- NaMn3O6 (C2/m), (010) surface, 8.4 Å film: r²SCAN+rVV10 (remark: doubtful: it includes the strain energy of another functional's geometry) surface energy per unit area 1.11 J/m²
- Au3Sb2(010) slab (#72), 22.7 Å thick film: PET-OMAD-S (machine-learned potential) surface energy per unit area 0.45 J/m²
- ordered Zr0.4Ti0.6C(001) slab (#71), 7.9 Å thick film: DFT-r2SCAN surface energy per unit area 3.41 J/m²
- Mg5Rh6Te(010) slab (#65), 13.1 Å thick film: DFT-r2SCAN surface energy per unit area 1.76 J/m²
- PtNi3(11-20) slab (#166), 7.8 Å thick film: DFT-r2SCAN surface energy per unit area 2.16 J/m²
- Ti2Pt (I4/mmm), (100) surface, 9.4 Å film: rev-vdW-DF2 (remark: doubtful: it includes the strain energy of another functional's geometry) surface energy per unit area 2.48 J/m²
- CdHg2Zn2Te5(010) slab (#160), 8.9 Å thick film: SevenNet-0 (machine-learned potential) surface energy per unit area 0.12 J/m²
- Pd2B(001) slab (#58), 6.2 Å thick film: DFT-r2SCAN surface energy per unit area 2.01 J/m²
- Nb6WPd(100) slab (#139), 6.9 Å thick film: DFT-r2SCAN surface energy per unit area 2.45 J/m²
- gamma′-Ni3Al (Pm-3m), (311) surface, 4.2 Å film: HSEsol (remark: doubtful: it includes the strain energy of another functional's geometry) surface energy per unit area 2.51 J/m²
- Zr2Rh2Au(100) slab (#127), 11.0 Å thick film: DFT-HSE06 (remark: doubtful: it includes the strain energy of another functional's geometry) surface energy per unit area 1.86 J/m²
- NiAu2Zn (P4mm), (110) surface, 8.1 Å film: DFT-r2SCAN surface energy per unit area 1.24 J/m²
- Mg3Sc4Al(110) slab (#123), 7.4 Å thick film: DFT-PBEsol surface energy per unit area 1.25 J/m²
- L12-ordered CoPt3(111) slab, 11.1 Å thick film: DFT-PBEsol surface energy per unit area 1.94 J/m²
- Nb3N(100) slab (#62), 8.2 Å thick film: DFT-PBEsol surface energy per unit area 2.57 J/m²
- IrZn2Ge(0001) slab (#194), 4.1 Å thick film: LDA+SOC surface energy per unit area 1.47 J/m²
- La5AgZn4(110) slab (#123), 10.5 Å thick film: HSE12s (remark: doubtful: it includes the strain energy of another functional's geometry) surface energy per unit area 0.81 J/m²
- Fe2Co2PtNi(11-20) slab (#164), 8.1 Å thick film: DFT-PBEsol surface energy per unit area 2.39 J/m²
- Fr4RbBr5 (Immm), (010) surface, 10.9 Å film: PET-MAD-S 1.6 (machine-learned potential) surface energy per unit area 0.10 J/m²
- Ir2ZnAl(110) slab (#225), 12.7 Å thick film: PET-OMat-S (machine-learned potential) surface energy per unit area 1.92 J/m²
- SrCuS2(001) slab (#63), 6.8 Å thick film: DFT-HSE06 (remark: doubtful: it includes the strain energy of another functional's geometry) surface energy per unit area 0.67 J/m²
- Ti4Nb3(001) slab (#139), 11.1 Å thick film: DFT-r2SCAN surface energy per unit area 2.56 J/m²
- Zr2CoGa(010) slab (#11), 3.7 Å thick film: DFT-HSE06 (remark: doubtful: it includes the strain energy of another functional's geometry) surface energy per unit area 1.78 J/m²
- LaRhIn(10-10) slab (#189), 19.6 Å thick film: DFT-HSE06 (remark: doubtful: it includes the strain energy of another functional's geometry) surface energy per unit area 1.02 J/m²
- V5Ru2Fe(100) slab (#139), 4.1 Å thick film: DFT-PBEsol surface energy per unit area 2.92 J/m²
- ZnIn5Ga4(100) slab (#12), 8.4 Å thick film: DFT-PBEsol (remark: doubtful) surface energy per unit area 0.50 J/m²
- GaAl2N3 (P31m), (10-10) surface, 4.7 Å film: DFT-PBEsol surface energy per unit area 2.25 J/m²
- Y2CoAg(110) slab (#123), 4.7 Å thick film: DFT-r2SCAN (remark: doubtful: it includes the strain energy of another functional's geometry) surface energy per unit area 1.07 J/m²
- In3Ga2As4Sb(010) slab (#8), 8.5 Å thick film: r²SCAN+SOC (remark: doubtful: it includes the strain energy of another functional's geometry) surface energy per unit area 0.55 J/m²
- K4NaAt5 (R-3m), (11-20) surface, 10.0 Å film: DFT-HSE06 surface energy per unit area 0.15 J/m²
- MgHfZn(100) slab (#129), 4.8 Å thick film: DFT-PBEsol surface energy per unit area 1.46 J/m²
- BaMgSi(010) slab (#62), 9.5 Å thick film: DFT (LDA) (remark: doubtful: it includes the strain energy of another functional's geometry) surface energy per unit area 0.87 J/m²